Calculated properties

Within r2SCAN, KNi2P2 (C2/m) is found to have a CIE L* of 74, a CIELAB a* of 1, a CIELAB b* of 8 and a CIE 1976 a,b chroma of 8. AgK3O8S2 (P-3m1) was studied in r2SCAN, where its conduction-band effective mass parallel to the ab plane equals 0.57 m₀ and its conduction-band effective mass along c equals 0.81 m₀. AuS2Y (C2/c) was studied in r2SCAN+rVV10, where its energy offset between the first and second valence bands equals 0.03 eV. Ca2O6SbY (R-3) was studied in HSE06, where its calculated Eg^dir equals 6.10 eV, its calculated Eg (with SOC) equals 5.80 eV and its calculated SOC-corrected minimum direct gap equals 6.10 eV.